Calculated properties

According to r²SCAN+rVV10, the intermetallic ZnSnBi$_{2}$ (110) surface [I$\bar{4}$2d, No. 122] has a work function of 4.35 eV.

According to DFT-HSE06, Ti$_{8}$O$_{13}$ (titanium oxide) [R$\bar{3}$, No. 148] has a theoretical band gap of 0.53 eV.